DFT results

AM05 predicts that neutral silicon on the nickel site in Ni4TiHf2Si4 (Immm, no. 71) (33-atom supercell) has an average DOS within approximately ±0.4 eV of the Fermi level of 0.476 states/eV per atom.
SCAN+rVV10 gives neutral gold on the tin site in Sn2AuZr6 (P31m, no. 157) (27-atom supercell) an average DOS within approximately ±0.4 eV of the Fermi level of 1.056 states/eV per atom.
GGA-PBEsol predicts that a neutral In vacancy in Zr4InGeN2 (P-6m2) (32-atom cell) has an average DOS within approximately ±0.4 eV of the Fermi level of 0.483 states/eV per atom.
optPBE-vdW predicts that NiNb2S4 (P-1, no. 2) has an average DOS within approximately ±0.4 eV of the Fermi level of 0.679 states/eV per atom.
DFT-LDA gives the neutral titanium self-interstitial in AlTi3Zr2 (P-62c, no. 190) (36-atom supercell) an average DOS within approximately ±0.4 eV of the Fermi level of 1.164 states/eV per atom.
MS-PBEl predicts that a neutral zirconium vacancy defect (next to 2 Ni and 10 Si) in NiZr2Si3 (Fmmm, no. 69) (24-atom supercell) has an average DOS within approximately ±0.4 eV of the Fermi level of 0.362 states/eV per atom.
DFT-LDA gives Ni2PdAu3Zn6 (I4mm) an average DOS within approximately ±0.4 eV of the Fermi level of 0.368 states/eV per atom.
MS2 predicts that Pb4SO7 (R3, no. 146) (remark: doubtful: the average over energy may be far from the value at the Fermi level itself, and can even change the other way) has an average DOS within approximately ±0.4 eV of the Fermi level of 0.465 states/eV per atom.